threefold-coordinated Si atom bonded to two Si and one O, close to the interface of HfO<sub>2</sub>/SiO<sub>2</sub> on Si(001), 0.6 Å into the Si from interface 1, the upper (001) face of Si against SiO2, total charge 0, reaction: Si• + NH3 → Si-NH2 + H / LC-ωPBE (remark: one path at one site in one model; the bonds that change differ from those named; the released atom ends up bonded, not free; may include a change elsewhere in the stack; the products have a lower arrangement; not checked against measurements) / reverse barrier 1.14 eV
low-cristobalite SiO<sub>2</sub>(101) with 4.9 single silanol groups per square nanometre, reaction O-Zr(NMe2)3* + NH3 → O-Zr(NH2)(NMe2)2* + HNMe2 (co-reactant's ligand exchange; following O-H* + Zr(NMe2)4 → O-Zr(NMe2)3* + HNMe2; the grafted Zr is bonded to one O and one OH of the surface), cell cross-section 1.63 nm² parallel to the surface / RPBE//r²SCAN+rVV10 (remark: r2SCAN+rVV10 missed its lab check on barriers; a barrierless path may exist; a lower path may exist; other bonds change too) / reverse barrier height with respect to the products in their adsorbed state 2.19 eV
aminated monoclinic HfO2(001), with 3.8 bridging NH2 and 3.8 bridging OH per nm², etch step *Hf + *OH + HCl(g) + H2O(g) → *Hf-Cl + H2O(g) + H2O(g) (HCl turning OH into H2O, with H2O as the proton's relay), 1.06 nm² cell / HSE06-D3(BJ)//r²SCAN+rVV10 (remark: not checked against measurements; a barrierless path may exist; other bonds change too; the surface is metastable, as it has a lower form) / energy barrier of the back reaction from the adsorbed products 1.16 eV / effective barrier including desorption, defined as the largest rise from any state to a later state 2.51 eV
V_O defect in the interface region of a-HfO<sub>2</sub> on a-InGa<sub>3</sub>Zn<sub>2</sub>O<sub>8</sub>, 0.2 Å into the amorphous HfO2 from interface 1, total charge 0, reaction: the O vacancy + H2 → 2 H on its cations / r²SCAN (remark: one path at one site in one model; the products have a lower arrangement; not checked against measurements) / reverse barrier 0.87 eV
Ga dangling bond back-bonded to three N atoms near the Al<sub>2</sub>O<sub>3</sub>/Al<sub>0.25</sub>Ga<sub>0.75</sub>N(0001) interface, 0.9 Å into the Al0.25Ga0.75N from interface 1, the Ga face, (0001), of Al0.25Ga0.75N against Al2O3, total charge 0, reaction: Ga-H + H2O → Ga-OH + H2 / HSE06 (remark: one path at one site in one model; the products have a lower arrangement; not checked against measurements) / reverse barrier 0.82 eV / ΔE = E<sub>final</sub> − E<sub>initial</sub> 0.01 eV
an In dangling bond (backed by two As and one O) near the interface of Al2O3 on In-terminated InAs(001), 0.7 Å into the InAs from interface 2, the lower cation-terminated (001) face of InAs against Al2O3, total charge 0, reaction: In• + H2 → In-H + H / r²SCAN+rVV10 (remark: one path at one site in one model; the released atom ends up bonded, not free; not checked against measurements) / reverse barrier 0.09 eV
otherwise bare AlN(0001) with a 2x2 array of Al adatoms, reaction SiH4(g) → SiH3* + H* (dissociative adsorption; SiH3 goes to the Al adatom and H to the Al rest atom) at an adatom and the nearest rest atom (bare Al and bare Al), calculated in a cell of 1.00 square nanometers / r²SCAN+rVV10 (remark: this method missed its lab check on barriers; other bonds change too; the product isn't quite the equation's) / reverse barrier (from an intermediate) 1.27 eV
an O vacancy near the interface of amorphous Al2O3 on amorphous InGaZnO4, 2.5 Å into the amorphous InGaZnO4 from interface 2, total charge +1, reaction: H in the O vacancy → the vacancy + H on a nearby anion / HSE06 (remark: one path at one site in one model; a doubtful saddle; an end point may not be fully relaxed; may include a change elsewhere in the stack; no saddle lies above both ends; more than one step, with one saddle converged; the products have a lower arrangement; not checked against measurements) / reverse barrier 0.00 eV
Si<sub>0.5</sub>Ge<sub>0.5</sub>(100)-(2×1) slab with every dimer atom bonded to a single F, etch step (*Si)GeF3 + *Si-F → *Si + *Si + GeF4(g) (GeF4 leaving, with a neighbour's F; once the site has reacted with 2 F2), 1.22 nm² cell, Ge site starting with 1.70, 1.74 and 1.75 Å bonds to F and one 2.38 Å bond to Si / r²SCAN+rVV10 (remark: this method missed its lab check on barriers; a higher saddle may lie on the way; a lower path may exist; one random arrangement of the alloy; other bonds change too; the saddle covers only a later part of the step; the saddle covers only part of the step) / energy barrier of the back reaction from an intermediate 0.85 eV
threefold-coordinated Si with two C and one N neighbours and an unpaired dangling bond, near the nitrided SiO<sub>2</sub>/4H-SiC(11-20) interface, 0.6 Å into the 4H-SiC from interface 1, total charge 0, reaction: Si-H → bare Si + H on a nearby anion / HSE06 (remark: one path at one site in one model; the products have a lower arrangement; this method missed its lab check) / reverse barrier 0.75 eV / ΔE = E<sub>final</sub> − E<sub>initial</sub> 2.13 eV
Si(100)-(2×1) passivated with one H per dimer atom (two per dimer), etch step (*Si)2(*SiH)SiF + HF(g) + H2O(g) → (*Si)(*SiH)SiF2 + *SiH + H2O(g) (HF breaking the Si-Si back bond, with H2O as the proton's relay), simulation cell with a 1.18 nm² cross-section parallel to the surface / ωB97M-V//r²SCAN+rVV10 (remark: r2SCAN+rVV10 missed its lab check on barriers; a higher saddle may lie on the way; the saddle covers only a later part of the step; the saddle covers only part of the step) / energy barrier of the back reaction from the adsorbed products 1.85 eV
hydroxylated α-Al2O3(0001), with 15.3 bridging OH per nm², reaction O-H* + O-SiH2(NHtBu)* → (O)2SiH2* + tBuNH2 (later ligand exchange; following O-H* + SiH2(NHtBu)2 → O-SiH2(NHtBu)* + tBuNH2; the grafted Si is bonded to one O of the surface), 1.37 nm² cell / ωB97M-V//r²SCAN+rVV10 (remark: r2SCAN+rVV10 missed its lab check on barriers; a higher saddle may lie on the way; the by-product is still bonded) / reverse barrier height with respect to the products in their adsorbed state 0.37 eV